GeSi3 (space group P3m1), -1.5% biaxial strain in the (0001) plane
functional: CHGNet 0.3.0 (machine-learned potential)
lowest zone-centre optic mode frequency (negative when imaginary): 93.88 cm^-1

MgN2 (space group I4/mmm)
functional: r2SCAN
lowest zone-centre optic mode frequency (negative when imaginary): 183.3 cm^-1

CuAu-ordered AlInAs2 (space group P-4m2), -0.8% uniaxial strain along [110]
functional: PBEsol
lowest zone-centre optic mode frequency (negative when imaginary): 67.43 cm^-1

Ge7Pb4Sn (space group P3m1)
functional: PET-MAD-S 1.6 (machine-learned potential)
lowest zone-centre optic mode frequency (negative when imaginary): 20.93 cm^-1

BiSbTe3, two-dimensional (2D) nanosheet, +2% biaxial strain in its plane
functional: PET-MAD-S 1.6 (machine-learned potential)
lowest zone-centre optic mode frequency (negative when imaginary): 39.55 cm^-1

Nb2O6Ti (space group P-3m1)
functional: SevenNet-0 (machine-learned potential)
lowest zone-centre optic mode frequency (negative when imaginary): 107.7 cm^-1

O6Pb2SnTi (space group Pmm2)
functional: PBEsol
lowest zone-centre optic mode frequency (negative when imaginary): -34.79 cm^-1
direction-averaged optical dielectric constant: 6.479
orientationally averaged refractive index in the long-wavelength limit: 2.545

CdPbSSe (space group P6_3mc), -2.25% uniaxial strain along [0001]
functional: PBE
lowest zone-centre optic mode frequency (negative when imaginary): 11.60 cm^-1

GeO (space group P4/nmm)
functional: LDA
lowest zone-centre optic mode frequency (negative when imaginary): 130.7 cm^-1

As3GaIn3Sb (space group Amm2)
functional: PBEsol
lowest zone-centre optic mode frequency (negative when imaginary): 27.32 cm^-1

2H-CuInO2 (space group P63/mmc), -1.6% biaxial strain in the (11-20) plane
functional: PET-MAD-S 1.6+D3(BJ) (machine-learned potential)
lowest zone-centre optic mode frequency (negative when imaginary): 25.83 cm^-1

WO3 (space group Pm-3m)
functional: BLYP
lowest zone-centre optic mode frequency (negative when imaginary): -284.3 cm^-1

Au5Pd3 (space group I4/mmm)
functional: PET-OMat-S (machine-learned potential)
lowest zone-centre optic mode frequency (negative when imaginary): 59.86 cm^-1

Cd3MgZn2O6 (space group P31m), -0.5% uniaxial strain along [11-20]
functional: MACE-MPA-0 (machine-learned potential)
lowest zone-centre optic mode frequency (negative when imaginary): 71.02 cm^-1

BiCsO3 (space group Pm-3m)
functional: PW91
lowest zone-centre optic mode frequency (negative when imaginary): 90.56 cm^-1

CdS8Zn7 (space group P3m1), +1.8% shear strain between [0001] and [1-100]
functional: PBE
lowest zone-centre optic mode frequency (negative when imaginary): 29.19 cm^-1
direction-averaged optical dielectric constant: 5.997
orientationally averaged refractive index in the long-wavelength limit: 2.449

α-Ge3N4
functional: PBE
lowest zone-centre optic mode frequency (negative when imaginary): 112.0 cm^-1

SrAg2ZrSn2 (space group R3m)
functional: AM05
lowest zone-centre optic mode frequency (negative when imaginary): 59.63 cm^-1

AlGa3N4 (space group P-43m), +0.8% biaxial strain in the (001) plane
functional: PET-MAD-S 1.6+D3(BJ) (machine-learned potential)
lowest zone-centre optic mode frequency (negative when imaginary): 197.3 cm^-1

Cl2Ni, two-dimensional (2D) nanosheet, +1.2% biaxial strain in its plane
functional: PBE+U
lowest zone-centre optic mode frequency (negative when imaginary): 149.8 cm^-1

Ba2HfZrO6 (space group P4/mmm)
functional: PBE
lowest zone-centre optic mode frequency (negative when imaginary): 81.05 cm^-1

Mo2W (space group P-3m1)
functional: LDA
lowest zone-centre optic mode frequency (negative when imaginary): 178.2 cm^-1

CdZnTe2 (space group P3m1), +1% biaxial strain in the (0001) plane
functional: r2SCAN
lowest zone-centre optic mode frequency (negative when imaginary): 35.24 cm^-1

AsBiClCu (space group P3m1)
functional: LDA
lowest zone-centre optic mode frequency (negative when imaginary): 31.92 cm^-1